DFT results

| crystal | symmetry | case | theory | result |
|---|---|---|---|---|
| YAP (YAlO₃) | - | -0.8% biaxial strain in the (001) plane | PET-MAD-S 1.6 (machine-learned potential) | elastic strain energy 1.543 meV atom⁻¹; mean biaxial stress (tension positive) -3.073 GPa |
| ScAl2CNO | R-3m | +3% uniaxial strain along [11-20] | r2SCAN meta-GGA | elastic strain energy 10.08 meV atom⁻¹; uniaxial stress σ (positive in tension) 9.537 GPa |
| rhombohedral BeZn₄S₃Te₂ | R3m, rhombohedral | +1% biaxial strain in the (10-10) plane | PET-OMat-S (machine-learned potential) | elastic strain energy 1.430 meV atom⁻¹; mean biaxial stress (tension positive) 1.020 GPa |
| Mg5ZnO6 | R32 | +0.5% biaxial strain in the (0001) plane | r2SCAN meta-GGA | elastic strain energy 0.391 meV atom⁻¹; mean biaxial stress (tension positive) 1.304 GPa |